Computed values

DFT-PBEsol gives the (11-20) surface of Ti2V2C3N (space group R-3m) (4.4 Å film) a theoretical band gap E_g of 0.00 eV.